First-principles data

Compound  Space group  Theory  Remark  Formation energy [eV/atom]  lab value
Pb2W2S3Se5  P3m1  LAK  doubtful: it includes the strain energy of another functional's geometry  0.0  -
eta-Cu2In  -  MACE-MPA-0 (machine-learned potential)  -  0.1  formation enthalpy = -24 kJ/mol, or -0.0829 eV/atom (η)
MoSbBi  C2/m  HSE06  doubtful: it includes the strain energy of another functional's geometry  0.1  -
Ba2GeO2S2  P2_1/m  r2SCAN  -  -2.2  -
KBaHgBi  F-43m  PBEsol  -  -0.6  -
BaMg2LaNi  P4/mmm  HSE06  doubtful: it includes the strain energy of another functional's geometry  -0.2  -
A15 Nb3Ge  Pm-3n  PBEsol  -  -0.3  -
Hg4Te2SSe  Cm  PET-MAD-S 1.6 (machine-learned potential)  -  -0.2  -
BeZn4Se4Te  R3m  MACE-MPA-0+D3(BJ) (machine-learned potential)  -  -0.6  -
HfTiPt2Cu2In2  I-4  r2SCAN  -  -0.5  -
BaRhBiO6  P-31c  vdW-DF-C09  doubtful: it includes the strain energy of another functional's geometry  -1.4  -
Zr3NbAl2C2  P3m1  PET-OMat-S (machine-learned potential)  -  -0.7  -